Simulation summary

formula; symmetry; method; remark; mixing energy relative to Y2InP and Y2GaP in the R-3m structure [meV atom⁻¹]
Y6In2GaP3; C2/m; DFT (LDA); doubtful: it includes the strain energy of another functional's geometry; 9.673